- IGZO in P2/m, #10, vacancy–Hf complex (V_In–Hf_In), Ga and Zn ordered in rows, charge -1, spin 1/2, on the In site with 6 O at a mean 2.19 Å and the In site with 6 O at a mean 2.19 Å, about C1 symmetry, nucleus: Ga with 5 O at 1.87 to 2.17 Å, 4.8 Å from the atom with the most spin: r²SCAN on HSE06 geometries e²qQ/h for ⁶⁹Ga 8.06 MHz, net unpaired spin inside the atomic Voronoi polyhedron 0.000 electrons
- β-Si₃N₄ (0001) surface with NH₂ and NH densities of 6.0 and 6.0 nm⁻², respectively, reaction N-GaEt2* + NH3 → N-GaEt(NH2)* + C2H6 (co-reactant's ligand exchange; following N-H* + GaEt3 → N-GaEt2* + C2H6; the grafted Ga is bonded to one N and one NH2 of the surface), cell cross-section 1.50 nm² parallel to the surface: r²SCAN+rVV10 difference in zero-point energy between the transition state and the adsorbed state -0.13 eV, zero-point energy correction to the transition-state energy relative to the separated reactants -0.06 eV, ZPE contribution to the adsorption energy of the precursor state before reaction 0.07 eV, change in zero-point energy from the separated reactants to the separated products 0.09 eV
- C segregants at the asymmetric 52.2° Σ75 (3 4̄ 0)/(2 1̄1 10) grain boundary in fcc Rh, lowest-energy solute arrangement identified, 5.54 per nm²: r²SCAN + Landauer transport (remark: this method missed its lab check on pure metals' clean boundaries; the solute changed the boundary's structure; a lower structure may exist) ΔγGB (specific resistance change from the clean GB) 0.099 fΩ m², area-specific resistance 0.513 fΩ m², average reflection probability R for electrons incident from the (3 4̄ 0) grain 54.6 %, average reflection probability R for electrons incident from the (2 1̄1 10) grain 54.2 %, Landauer G/A 1.061 ×10¹⁵ S/m²
- amorphous In-Ga-Zn oxide (In:Ga:Zn = 5:1:6), O atom (bonded to 2 In, 1 Ga and 1 Zn at 1.95 to 2.33 Å), defect-free, quenched sample 2: HSE06 on r²SCAN geometries (remark: such values missed their lab check; a learned potential made the glass) C_Q (e²qQ/h) of ¹⁷O -1.15 MHz
- gaseous WOCl2, 10 Pa in a N₂ background of 100 Pa: unimolecular rate theory on ωB97M(2)//PBE0-D3(BJ) (remark: the same calculation in ωB97M-V missed its lab check on main-group rates; a ground state's spin is unsure) log10 of an upper bound on the total one-step unimolecular decomposition rate in s⁻¹ at 100 °C -48.4, log10 of an upper bound on the total one-step unimolecular decomposition rate in s⁻¹ at 200 °C -35.5, log10 of an upper bound on the total one-step unimolecular decomposition rate in s⁻¹ at 300 °C -27.1, log10 of an upper bound on the total one-step unimolecular decomposition rate in s⁻¹ at 400 °C -21.3
- α-quartz silicon dioxide, O-site P (P_O), charge +1, spin 1, about C1 symmetry, nucleus: O with 2 Si at 1.61 to 1.62 Å, 3.25 Å from the atom with the most spin: DD-PBE0 on HSE06 geometries (remark: the ground state is unsure) isotropic part of the ¹⁷O hyperfine tensor -5.46 MHz, anisotropic part b of the ¹⁷O hyperfine interaction (A∥ = a_iso + 2b) -1.32 MHz, quadrupolar coupling constant χ of oxygen-17 -5.44 MHz, net unpaired spin inside the atomic Voronoi polyhedron 0.024 electrons
- Si adatom on bare AlN(101̄0): transition-state theory on HSE06//r²SCAN+rVV10 with r²SCAN+rVV10's prefactor (remark: the same calculation in r2SCAN+rVV10 missed its lab check on barriers; only a scale, as the barrier is under 3 kT) single-path hopping rate in the most favourable direction at 100 °C 3e+11 s⁻¹, single-path hopping rate in the most favourable direction at 250 °C 6.4e+11 s⁻¹, single-path hopping rate in the most favourable direction at 400 °C 9.7e+11 s⁻¹
- tungsten in Im3̄m, #229, substitutional Ir impurity (Ir_W): r²SCAN Ω_rel (supercell size: 216 sites) -1.3 Å3, distance from the point-defect atom to the closest tungsten atom 2.77 Å, Bader net charge of the iridium atom forming the defect -1.32 e
- SrHfO₃ perovskite, P1̄ phase, (110) film, biaxial strain of 0%: r²SCAN+rVV10 (remark: not checked against measurements) effective coordination number of Hf 6, Δr_max(Hf) from the ideal site 0.00 Å, Δr_max(O) from the ideal site 0.41 Å
- monoclinic gallia, H–N complex (Hᵢ–N_O), lowest-energy configuration for each charge state: HSE06 (remark: the pair may not be bound; the supercell may bias an open shell's anisotropy; not checked against measurements) ΔEf (q = +3, EF = E_VBM) at a hydrostatic volume change ΔV/V0 = -1.5% 135 meV, ΔEf (q = +3, EF = E_VBM) at a hydrostatic volume change ΔV/V0 = +1.5% -142 meV, strain-induced shift in formation energy under -2% in-plane biaxial strain on (001), q = +3, EF = E_VBM 164 meV, strain-induced shift in formation energy under +2% in-plane biaxial strain on (001), q = +3, EF = E_VBM 141 meV, formation energy relative to the unstrained crystal at -1% strain under [100] uniaxial stress, charge +3, Fermi energy at the valence band edge -62 meV, formation energy relative to the unstrained crystal at +1% strain under [100] uniaxial stress, charge +3, Fermi energy at the valence band edge 69 meV
- added hydrogen atom in amorphous Ni₅₀Zr₅₀, not ZPE-corrected, lowest-energy site of one cell, surrounding Zr atoms at 2.05, 2.09, 2.16 and 2.16 Å: PBEsol on rescaled r²SCAN geometries (remark: the same calculation in r2SCAN missed its lab check on diffusion barriers; a learned potential made the glass) solution energy E_sol at the lowest-energy site (per atom, referenced to H₂ gas) -0.92 eV
- bilayer of GaSe-type In2SSe (Se-In-In-S from the bottom) on InSe midway between AbbA BaaB and AbbA CbbC stacking, registry given bottom first, anions in caps, strained to a shared lattice constant a: rev-vdW-DF2 (remark: not checked against measurements; sensitive to the choice of valence shells) energy relative to AbbA BaaB stacking 15.11 meV per unit cell, interlayer gap Δz between the interfacial atomic planes 3.165 Å